First-principles data

According to r2SCAN, cleavage on the (100) plane of AlP (F-43m) (cut between atomic planes 1.37 Å apart, with Al outermost on one side and P on the other) (remark: on a k-mesh that may miss the band edges) has a calculated band-gap energy at an unrelaxed cleavage opening of 0.15 Å of 1.80 eV, a calculated band-gap energy at an unrelaxed cleavage opening of 0.3 Å of 1.50 eV, a calculated band-gap energy at an unrelaxed cleavage opening of 0.45 Å of 0.96 eV, a calculated band-gap energy at an unrelaxed cleavage opening of 0.6 Å of 0.39 eV, a calculated band-gap energy at an unrelaxed cleavage opening of 0.76 Å of 0.00 eV and a calculated band-gap energy at an unrelaxed cleavage opening of 0.8 Å of 0.00 eV.

According to r2SCAN, cleavage through a sheet of Sc on Ga sites in the (10-10) plane of GaN (P63mc) (wurtzite structure, 1.51 Sc per nm² or 1 per 4 primitive cells of the plane, neutral cell, cut between atomic planes 1.84 Å apart, with Ga and N outermost on both sides) (remark: on a k-mesh that may miss the band edges) has a calculated band-gap energy at an unrelaxed cleavage opening of 0.25 Å of 2.20 eV, a calculated band-gap energy at an unrelaxed cleavage opening of 0.45 Å of 2.00 eV, a calculated band-gap energy at an unrelaxed cleavage opening of 0.65 Å of 1.78 eV, a calculated band-gap energy at an unrelaxed cleavage opening of 0.9 Å of 1.51 eV, a calculated band-gap energy at an unrelaxed cleavage opening of 1.4 Å of 1.09 eV and a calculated band-gap energy at an unrelaxed cleavage opening of 2.2 Å of 0.78 eV.

According to HSE06 on r²SCAN geometries, Cd1 S1 (F-43m, No. 216) (fully relaxed (111)[11-2] shear deformation) (remark: on a coarse k-mesh that may miss the band edges) has a band-gap energy at the highest point of the r2SCAN stress–strain curve of 1.67 eV.

At the r2SCAN level, brittle cleavage parallel to the (11-20) crystallographic plane of C1 Si1 (P63mc, No. 186) (4H structure, split between atomic planes spaced by 1.54 Å, each face exposing both silicon and carbon) (remark: on a k-mesh that may miss the band edges) shows a calculated band-gap energy at an unrelaxed cleavage opening of 0.15 Å of 2.56 eV, a calculated band-gap energy at an unrelaxed cleavage opening of 0.3 Å of 2.44 eV, a calculated band-gap energy at an unrelaxed cleavage opening of 0.45 Å of 2.25 eV, a calculated band-gap energy at an unrelaxed cleavage opening of 0.56 Å of 2.11 eV, a calculated band-gap energy at an unrelaxed cleavage opening of 0.6 Å of 2.04 eV and a calculated band-gap energy at an unrelaxed cleavage opening of 0.8 Å of 1.71 eV.

At the r2SCAN level, brittle cleavage parallel to the (100) crystallographic plane of Ba1 F2 (Fm-3m, No. 225) (fluorite structure, the atoms of one plane divided between the two faces, both surfaces F-terminated) (remark: this cut was chosen for its relaxed work, and a flat one may break fewer bonds; on a k-mesh that may miss the band edges) shows a calculated band-gap energy at an unrelaxed cleavage opening of 0.15 Å of 7.17 eV, a calculated band-gap energy at an unrelaxed cleavage opening of 0.3 Å of 6.86 eV, a calculated band-gap energy at an unrelaxed cleavage opening of 0.45 Å of 6.55 eV, a calculated band-gap energy at an unrelaxed cleavage opening of 0.6 Å of 6.24 eV, a calculated band-gap energy at an unrelaxed cleavage opening of 0.71 Å of 6.04 eV and a calculated band-gap energy at an unrelaxed cleavage opening of 0.8 Å of 5.89 eV.

According to r2SCAN, As1 B1 (F-43m, No. 216) (uniaxial tension along [100] superimposed on a constant hydrostatic pressure of 4 GPa, other stress components relaxed, stress and strain relative to the hydrostatic state) (remark: on a k-mesh that may miss the band edges) has a calculated band-gap energy at 12.5% tensile elongation of 0.40 eV, a calculated band-gap energy at 15% tensile elongation of 0.25 eV, a calculated band-gap energy at 17.5% tensile elongation of 0.11 eV, a calculated band-gap energy at 20% tensile elongation of 0.00 eV, a calculated band-gap energy at 22.5% tensile elongation of 0.00 eV and a calculated band-gap energy at 25% tensile elongation of 0.00 eV.

According to HSE06 on r²SCAN geometries, CdTe (F-43m) (in compression along [110], other stresses relaxed) (remark: past the first instability in r2SCAN; on a coarse k-mesh that may miss the band edges) has a band-gap energy at the highest point of the r2SCAN stress–strain curve of 0.14 eV.